crystal, space group, theory, result
CdGa4O7, C2/c, HSE06, computed band gap Eg 3.81 eV
Ti5Si3C, P63/mcm, r²SCAN, bulk modulus 161 GPa
Li3Cr2As3O12, Ia-3d, r2SCAN+U, maximum on-site magnetic moment 2.43 Bohr magnetons; magnetic polarization J 0.00 T; min(E_non-FM) − EFM -4 meV per magnetic atom
NiY2Si3, P6/mmm, r²SCAN, D_calc 4.81 g/cm3; energy relative to competing phases -20 meV atom⁻¹; atomization energy per atom 5.38 eV per atom; DOS at the Fermi level 0.37 per eV per atom